BaTeWO6 in P3 / MS2 (remark: doubtful: it includes the strain energy of another functional's geometry) / energy of formation -2.1 eV per atom
Pb₂MnWO₆ in P2₁/c / DFT (PBEsol) (remark: not the ground state) / bulk modulus 135 GPa
LaLuO3 in P3m1, -1.6% biaxial strain in the (11-20) plane / r2SCAN meta-GGA / hole mass (harmonic mean over directions) 1.230 m_e
Au₁₅AgSn₄ in P4/mmm / SG4 / density of states within about 0.4 eV of the Fermi level 0.355 states/eV per atom